Calculated properties

crystal	symmetry	case	functional	remark	result
a-InGaZnO$_{4}$ cooled at a rate of 3 × 10¹² K/s	-	O atom (bonded to 2 In and 1 Ga; 3.26 Å from the defect) at interstitial H (charge -1; as H on metal; nearest metals In at 1.8 Å, Zn at 2.5 Å, Ga at 2.9 Å, In at 3.1 Å and Ga at 3.1 Å)	r2SCAN meta-GGA	not checked against measurements; a learned potential made the glass; usually not the lowest form at this charge; includes a lasting rearrangement of the glass; without the cell's charged background, about 0.2 eV higher per unit of positive charge; with the core hole its sign may differ	initial-state O 1s binding-energy shift (relative to its element's mean in the defect-free film) 0.09 eV; initial-state O 1s binding-energy shift (relative to the same atom without the defect) 0.16 eV
reaction AlCpI2* → AlCpI* + I* on Al-terminated D023-ZrAl3(110)	-	-	r2SCAN+rVV10//rev-vdW-DF2	this method puts whole depositions too far uphill	reaction energy (each species adsorbed separately) -0.32 eV
pristine MgO(100) surface	-	reaction Mg* + Zn(CH3)2(g) → [1 Zn in Mg's place]* + Mg(CH3)2(g) at a top Mg atom (originally bonded to 5 O), 1.41 nm^2 surface supercell	ωB97M-V//r2SCAN+rVV10	not checked against measurements	reaction energy of the conversion 2.90 eV
monoclinic HfO2	P21/c	vacancy of Hf next to a vacancy of O, on the O site with 3 Hf neighbours at a mean 2.08 Å, net spin 2 μB at charge +2 and 1 μB at charge +1	DD-r2SCAN	such values missed their lab check	vertical emission energy if radiative (electron capture at charge +2) 3.94 eV
α-quartz SiO$_{2}$(0001) with 9.7 F per nm², after replacing 1.4 O per nm² by 2 F each	-	reaction O(surface) + F2(g) → 2 F(surface) + 1/2 O2(g), 1.44 nm^2 surface supercell	rev-vdW-DF2//r2SCAN+rVV10	not checked against measurements	mean reaction energy (from zero up to this coverage) -3.68 eV
thermal ALD of CuAl on Al/Cu-terminated η2-CuAl(001) (axes b < c < a) from [Cu(iPr-amd)]2, then Al(CH3)3, then H2	-	doses: 10 Pa for 2 s then 100 Pa for 10 s then 100 Pa for 10 s, with 5 s purges, iPr-amd: N,N'-diisopropylacetamidinate	a mean-field microkinetic model on rev-vdW-DF2 (worse than guessing on published processes)	this model missed its lab check; growth from the precursor alone may be false; the precursor already loosens a ligand as it lands; the model has no sink for the precursor's carbon, so any that stays limits growth; saturation is unsure, as dense layers rebuild the surface; no growth of CuAl, with solid C favoured; that may be false, as this functional puts deposition too far uphill	net Al growth per cycle (100 °C) 0.00 atoms/nm²; net Cu growth per cycle (100 °C) 0.00 atoms/nm²; net Al growth per cycle (200 °C) 0.00 atoms/nm²; net Cu growth per cycle (200 °C) 0.00 atoms/nm²
B_Si–H complex near the Si(001)/Si$_{4}$O$_{5}$N$_{2}$ interface	-	3.5 Å on the silicon side of interface no. 1	HSE06 hybrid DFT	one site in one model; this method missed its lab check	isotropic Si-29 hyperfine coupling of the atom with the most spin (charge state -1) -218.8 MHz
cubic Y$_{2}$O$_{3}$	Ia$\bar{3}$, No. 206	Ca-vacancy pair (Ca$_\text{Y}$–Va$_\text{O}$), charge-state-specific ground-state geometry	DD-r2SCAN	the supercell may bias an open shell's anisotropy; not checked against measurements	lowest principal value of the elastic dipole (positive if it expands the crystal) (charge 0) 1.9 eV; middle principal value of the elastic dipole (positive if it expands the crystal) (charge 0) 2.3 eV; highest principal value of the elastic dipole (positive if it expands the crystal) (charge 0) 2.8 eV
GaAs	F$\bar{4}$3m, No. 216	substitutional O on the As site at the As core of a Lomer dislocation, Burgers vector 1/2⟨110⟩, line along ⟨110⟩, glide plane (001), core structure: 5/7 ring, one defect per 16.0 Å of line	r2SCAN meta-GGA	this method missed its lab check in Si; the clean dislocation would itself be charged; includes the potential of a charged line, which depends on the cell; the crystal between the cell's cores is strongly sheared	binding energy to the dislocation (positive if they attract, charge +1) 1.43 eV
regular Si-O bond in the near-interface region of SiO$_{2}$ on the polar surfaces of Al$_{0.25}$Ga$_{0.75}$N	-	1.6 Å into the amorphous SiO2 from interface 1, the metal face, (0001), of Al0.25Ga0.75N against SiO2, total charge 0, reaction: Si-O + H2O → Si-OH + H-O	HSE06 hybrid DFT	one path at one site in one model; may include a change elsewhere in the stack; not checked against measurements	energy of the transition state relative to the neutral site alone and H2O in the gas 0.74 eV; energy of the final state relative to the neutral site alone and H2O in the gas -2.32 eV
surface-bound Al(CH₃CH(CH₂)CH₃)2Cl on NiAl(100) with aluminum termination	-	-	optB88-vdW//rev-vdW-DF2	the same calculation in rev-vdW-DF2 missed its lab check on binding energies	harmonic free energy of adsorption at 10 Pa (200 °C) -1.02 eV; harmonic free energy of adsorption at 10 Pa (300 °C) -0.72 eV; harmonic free energy of adsorption at 10 Pa (400 °C) -0.43 eV
SiF$_{3}$–N(CH$_{3}$)SiH$_{3}$ + H2O (aqueous Si–N cleavage assisted by H$_{3}$PO$_{4}$, SiCN cluster model)	-	3 extra explicit H2O, [etchant] = 1 M, associative alternative to the lowest pathway found	ωB97M-V/SMD//B3LYP-D4	this method missed its lab check; rough, as a constrained structure stands in for a saddle; ωB97M-V's Si-N barriers are far below those from measured etch rates	Gibbs energy barrier at 25 °C (largest rise from the reactants or any minimum reached first) 55.0 kJ/mol
α-Al$_{2}$O$_{3}$	R$\bar{3}$c, No. 167	substitutional Mo impurity at the Al site (Mo$_\text{Al}$), spin state with total moment 0 μB for defect charge +3 and 1 μB for defect charge +2	HISS	such values missed their lab check	vertical emission energy if radiative (electron capture at charge +3) 6.42 eV; vertical photoionization energy (electron release from charge +2) 9.05 eV; vertical emission energy if radiative (hole capture at charge +2) 0.40 eV; vertical photoionization energy (hole release from charge +3) 3.02 eV
AlN (hexagonal, P63mc) with 2.78% P occupancy on the N site (1.3×10²¹ cm⁻³)	-	periodic neutral impurities, r2SCAN lattice of the undoped host, spin-orbit coupling neglected	TASK on r2SCAN geometries	not checked against measurements	dopant scattering potential for electrons (rms matrix element times cell volume, between states 0.63 Å⁻¹ apart and 0.80 eV from the band edge) 78 eV Å³
ScAl	Pm$\bar{3}$m, No. 221	Ta impurity, chemical potentials bounded by the elemental phases or spontaneous vacancy formation, competing compounds not considered	PBEsol on r2SCAN geometries	the same calculation in r2SCAN missed its lab check	equilibrium activation energy of diffusion by Sc vacancies, from its most stable site (Sc-rich) 4.55 eV; equilibrium activation energy of diffusion by Sc vacancies, from its most stable site (Al-rich) 1.98 eV
RP-phase Sr$_{5}$Ti$_{4}$O$_{13}$ with 2 Zr_Ti per 2 f.u.	-	lowest arrangement found, stress-free, space group Cc	HSE06 on r2SCAN+rVV10 geometries	not checked against measurements	calculated band gap 3.45 eV
I-covered Ru(0001) at a coverage of 7.9 I atoms/nm², starting from the clean surface	-	0.76 nm^2 surface supercell	rev-vdW-DF2//r2SCAN+rVV10	r2SCAN+rVV10 missed its lab check on level shifts	work function 4.45 eV; change in work function from the unmodified surface -0.78 eV
beta-Ga$_{2}$O$_{3}$	C2/m, No. 12	Ca-vacancy pair (Ca$_\text{Ga}$–Va$_\text{O}$), charge 0, spin 1/2, on the O site with 3 Ga at a mean 1.91 Å and the Ga site with 6 O at a mean 2.00 Å, about C1 symmetry, nucleus: O with 3 Ga at 1.85 to 1.97 Å, 1.85 Å from the atom with the most spin	HSE06 hybrid DFT	this charge is never the stable one	principal ¹⁷O hyperfine value (smallest in size) -48.4 MHz; principal ¹⁷O hyperfine value (middle in size) -49.0 MHz; principal ¹⁷O hyperfine value (largest in size) -82.2 MHz; core-polarization part of the isotropic ¹⁷O hyperfine coupling 8.19 MHz
*CH$_{3}$CH$_{2}$OH → *CH$_{2}$CH$_{2}$OH + *H on PF$_{3}$*-precovered Rh(111), 3.0 PF$_{3}$* nm⁻²	-	cell cross-section 1.01 nm^2	harmonic transition-state theory on rev-vdW-DF2	this method missed its lab check on clean surfaces' barriers	log10 of the forward rate constant in s⁻¹ (200 °C) 7.0; log10 of the forward rate constant in s⁻¹ (300 °C) 7.9; log10 of the forward rate constant in s⁻¹ (400 °C) 8.6; log10 of the backward rate constant in s⁻¹ (300 °C, per site at unit coverages) 7.6
EtCp adsorbed on Ir(100)	-	-	r2SCAN+rVV10//rev-vdW-DF2	the same calculation in rev-vdW-DF2 missed its lab check	formation energy (against CH4(g) and H2(g)) 4.40 eV
a free-standing (111) film of 6 cation layers cut from polar orthorhombic (Pca21) HfO2	-	polar axis c, 1×2 cell, with 2 × (OH⁻ added on the positive face and H⁺ added on the negative face), doped with 2 La for Hf and 1 O vacancy per 90 Å² cell, dopants in the middle layers	r2SCAN on r2SCAN+rVV10 geometries	not checked against measurements	solution energy (taking up hexagonal La2O3 and giving off monoclinic HfO2) 0.774 eV per La
Mg-substituted rutile TiO$_{2}$ (8-f.u. supercell, 1 Mg_Ti, 1 oxygen vacancy)	-	lowest-energy config. found, fully strained (101) epi film on MoO$_{2}$, SG P1, ideal rutile a, b, c axes	DFT (PBEsol)	not checked against measurements; for one orientation of the dopants; the film keeps a shear from its dopants' order	lattice constant a 4.627 Å; lattice constant b 4.846 Å; lattice constant c 2.944 Å
SiO2 on GaN(1-100)	-	Si atom (bonded to 3 O at 1.61 to 1.63 Å and 1 Si at 2.41 Å; 1.2 Å from the defect's centre; 4.6 Å into the amorphous SiO2 from the interface) at an O vacancy (charge 0; 4.3 Å into the amorphous SiO2 from the interface) in a stack	r2SCAN ΔSCF on HSE06 geometries	atoms' shifts narrowly missed their lab check; one small model of the interface; the frozen core made Si's shifts 12% too large in test molecules	core-level Si 2p binding-energy shift (relative to the mean line inside the amorphous SiO2 without the defect) -0.95 eV
vacancy-compensated Ho-doped Pca2₁ HfO$_{2}$, Ho on 12.5% of cation sites and vacancies on 3.12% of O sites	-	fully relaxed, single Hf$_{28}$Ho$_{4}$O$_{62}$ SQS	HSE06 hybrid DFT	not checked against measurements; 4f levels left out	calculated band gap (counting any defect levels) 5.43 eV
borosilicate glass (Si$_{30}$B$_{8}$O$_{72}$ model, Si:B = 15:4)	-	one H2O molecule, static geometry at the minimum-energy site of one simulation cell, centre 2.14 Å from the closest atom of the guest-free glass, closest contact O···B = 1.79 Å	r2SCAN+rVV10	the glass is a bond-switching model	harmonic wavenumber of the guest with the glass held still (7th highest mode) 280 cm-1; harmonic wavenumber of the guest with the glass held still (8th highest mode) 210 cm-1; harmonic wavenumber of the guest with the glass held still (9th highest mode) 160 cm-1
h-BN	P63/mmc	interstitial As	r2SCAN+rVV10 with HSE06 band edges	a lower state may be missing; an unsure finite-size correction; the host's gap may be too narrow	transition level above valence band (-1/-3) 4.72 eV; transition level below conduction band (-1/-3) 0.80 eV
rutile GeO$_{2}$:Mo (P42/mnm) with Mo_Ge on 6.25% of Ge sites, 2.2×10²¹ cm⁻³	-	periodic neutral impurities, r2SCAN lattice of the undoped host, spin-orbit coupling neglected	LAK on r2SCAN geometries	not checked against measurements	calculated mean energy of the third-lowest majority-spin impurity band in the gap (above the valence band edge) 2.87 eV; calculated bottom of the third-lowest majority-spin impurity band in the gap (above the valence band edge) 2.83 eV; calculated top of the third-lowest majority-spin impurity band in the gap (above the valence band edge) 2.90 eV; filling of the third-lowest majority-spin impurity band in the gap 0.0 %; share on Mo of the third-lowest majority-spin impurity band in the gap 77 %; share on Mo's neighbors of the third-lowest majority-spin impurity band in the gap 19 %
clean RuO$_{2}$(110)	-	ordered monolayer of the sulfonic acid C12H26O3S (R-SO3H → RSO3* + H*, R = dodecyl, H* on a surface anion), 3.4 × 10¹⁴ molecules/cm², 2 per cell	rev-vdW-DF2	this kind of calculation missed its lab check; r2SCAN+rVV10's magnetism here may be an artefact; such tilts were far too large; without spin, though the layer may be magnetic	mean tilt of the tails from the surface normal 54 degrees
amorphous In-Ga-Zn-O (In:Ga:Zn = 1:3:6)	-	O atom (bonded to 2 Ga and 1 Zn at 1.83 to 1.95 Å), melt-quench model no. 5, without defects	r2SCAN with semicore states	such values missed their lab check; a learned potential made the glass	quadrupole coupling C_Q of ¹⁷O 5.12 MHz
MoP	P$\bar{6}$m2, No. 187	Si diffusion by exchange with a vacancy, substitutional on the P site, paired with a P vacancy, chemical potentials limited by the elemental phases or spontaneous vacancy formation, competing compounds neglected	RPBE on r2SCAN geometries	the same calculation in r2SCAN missed its lab check; diffusion in real samples may be far faster	activation energy of diffusion with equilibrium vacancies (Mo-rich) 3.38 eV; activation energy of diffusion with equilibrium vacancies (P-rich) 4.64 eV
NH/TiN(111) (1 ML, bulk-continuation N sites)	-	surface Ti atom (bonded to 3 N, and to O of the adsorbate; 0.7 Å above the adsorbate-free surface's top heavy atom) beside adsorbed atomic O, coverage 1.08 × 10¹⁴ cm⁻²	r2SCAN ΔSCF on r2SCAN+rVV10 geometries	its lab check passed, but had no case like this; an idealized termination; its calibration, in a metal, may not carry over; a bond of the surface opens	core-level Ti 2p3/2 binding energy (from the Fermi level, calibrated to one measured line) 455.20 eV
clean (2×2) adatom-reconstructed Si(111) surface, with rest atoms, after uptake of 7.8 I atoms/nm²	-	reaction I(g) → I(surface), 1.53 nm^2 surface supercell	r2SCAN+rVV10	this method missed its lab check on metals; a rebuilt layer, which a real surface needn't reach	mean reaction energy (from zero up to this coverage) -2.75 eV